Calculations on HfZrC2 (R-3m, No. 166) with r²SCAN, from the Fermi surface yield an average unscreened plasma frequency of 3.48 eV.
Calculations on Au5Si3 (C2, No. 5) with r²SCAN, from the Fermi surface yield an average unscreened plasma frequency of 2.78 eV.